DFT results

Q: What does r2SCAN give for TbPt4In [F-43m]?
A: The mean atoms-in-molecules (AIM) basin volume for Tb is 15.5 Å³, the mean atoms-in-molecules (AIM) basin volume for Pt is 19.0 Å³ and the mean atoms-in-molecules (AIM) basin volume for In is 17.8 Å³.

Task: estimate the r2SCAN result for ordered Hf0.25Zr0.75Sb [P3m1, #156].
Answer: DOS at E_F with SOC 0.40 per eV per atom

Q: What does r2SCAN+rVV10 give for ordered Ba0.5Ca0.5Te [P63/mmc, #194]?
A: The shear modulus G is 20.6 GPa, the Young's modulus E is 51.9 GPa, the transverse contraction ratio is 0.26, the calculated density is 4.84 g/cm³, the B is 35.9 GPa and the elastic anisotropy (universal index) is 0.21.

Task: estimate the r2SCAN result for Ti3Ca4O10 [I4/mmm, #139].
Answer: first-order pressure coefficient of the electronic gap 9.2 meV/GPa, computed volume deformation potential of the band gap a_V -1.59 eV, computed V(∂E_g^dir/∂V) -0.94 eV and B 174 GPa

Q: What does r2SCAN+rVV10 give for Na2CsPSe4 [I-42m, #121]?
A: The absolute value of eQV_zz/h at the sodium nucleus is 2.73 MHz, the highest nuclear quadrupole resonance frequency of sodium is 1.36 MHz, the main component V_zz of the EFG tensor at P is 0.152 ×10²¹ V/m², the η_Q(P) is 0.00, the main component V_zz of the EFG tensor at Se is 48.4 ×10²¹ V/m² and the η_Q(Se) is 0.06.

Task: estimate the r2SCAN+U+rVV10 result for Cd2VCl6 [R-3].
Answer: hole effective mass in the ab plane 13 m0 and m*_h,∥c 9.0 m0

Task: estimate the r2SCAN result for Sn4In3CaBa2 [P-4m2, #115].
Answer: Ba 5p orbital occupancy per atom 6.0, mean energy of the filled barium 5p states measured from the Fermi level -14.47 eV, In 5s orbital occupancy per atom 1.3, mean energy of the filled indium 5s states measured from the Fermi level -5.69 eV, In 5p orbital occupancy per atom 2.2 and mean energy of the filled indium 5p states measured from the Fermi level -3.31 eV

Q: What does r2SCAN give for Mg4Pd5In [P4/mmm]?
A: The CIELAB lightness L* is 82, the CIELAB a* is 2, the CIELAB b* is 13 and the C* (CIELAB color) is 13.

Q: What does r2SCAN give for Zr4BiN2S [P-6m2, #187]?
A: The formation energy from the elements is -1.44 eV per atom.

Q: What does HSE06 give for C16H13ClO3 [P-1, #2]?
A: The computed energy band gap is 3.30 eV.

Task: estimate the r2SCAN shifted to the HSE06 gap result for GaKH2 [Pnma, #62].
Answer: n_a(589 nm) 2.05, refractive index n_b at 589 nm 3.63 and refractive index at 589 nm for light polarized along c 2.02

Task: estimate the HSE06 result for melilite-type MnSr2Si2O7.
Answer: computed minimum direct band gap 4.40 eV

Task: estimate the r2SCAN+rVV10 result for C16H20N10O8Zn [P-1].
Answer: effective hole mass at 16 degrees from the direction perpendicular to the a–c plane 2.1 m0 and m_h at 17° to [100] 30 m0

Task: estimate the HSE06 result for AlGaLi2Te4 [I-4, #82].
Answer: computed minimum direct band gap 2.95 eV, computed E_g (with SOC) 2.25 eV and computed smallest same-k valence-to-conduction gap with SOC 2.69 eV

Q: What does r2SCAN give for GaCo2Ho6 [Immm, #71]?
A: The max. spin moment in a sphere (excl. 4f moments) is 0.91 μ_B.

Q: What does r2SCAN+rVV10 give for C12H28Cl2CuN4O2 [P-1, #2]?
A: The mean Bader charge on nitrogen atoms is -1.10 e, the mean Bader charge on hydrogen atoms is 0.08 e, the mean Bader charge on copper atoms is 1.04 e, the mean Bader charge on carbon atoms is 0.38 e, the mean Bader charge on oxygen atoms is -1.12 e and the mean Bader charge on chlorine atoms is -0.69 e.

Task: estimate the r2SCAN result for NiScSi2 [Cmcm, #63].
Answer: mean atoms-in-molecules (AIM) basin volume for Sc 11.0 Å³, mean atoms-in-molecules (AIM) basin volume for Ni 15.3 Å³ and mean atoms-in-molecules (AIM) basin volume for Si 16.3 Å³

Q: What does r2SCAN give for SrCaO2 [R-3m]?
A: The ab-plane effective electron mass is 0.54 m0 and the conduction-band effective mass along c is 0.56 m0.

Task: estimate the r2SCAN+rVV10 result for Y3Sb2S [Immm, #71].
Answer: mean atoms-in-molecules (AIM) basin volume for Y 16.4 Å³, mean atoms-in-molecules (AIM) basin volume for Sb 40.2 Å³ and mean atoms-in-molecules (AIM) basin volume for S 30.4 Å³

Q: What does HSE06 give for Cs2ThB2O6 [R-3m, #166]?
A: The computed energy band gap is 5.80 eV.

Q: What does r2SCAN give for LuRu3B2 [P6/mmm]?
A: The second-order elastic constant C11 is 379 GPa, the second-order elastic constant C12 is 198 GPa, the second-order elastic constant C13 is 149 GPa, the second-order elastic constant C33 is 441 GPa and the second-order elastic constant C44 is 127 GPa.

Q: What does r2SCAN give for SrCa3Au2 [Pmc21]?
A: The imaginary part of the interband dielectric function at 0.5 eV is 61, the imaginary part of the interband dielectric function at 0.75 eV is 34, the imaginary part of the interband dielectric function at 1 eV is 26, the imaginary part of the interband dielectric function at 1.25 eV is 24, the imaginary part of the interband dielectric function at 1.5 eV is 21 and the imaginary part of the interband dielectric function at 2 eV is 11.

Q: What does r2SCAN shifted to the HSE06 gap give for ReAcLi2N4 [Pmn21, #31]?
A: The n_a(589 nm) is 2.62, the refractive index n_b at 589 nm is 2.54 and the refractive index at 589 nm for light polarized along c is 2.57.

Q: What does r2SCAN+rVV10 give for Bi3In8Ba3 [Immm, #71]?
A: The N(E_F) is 0.32 per eV per atom.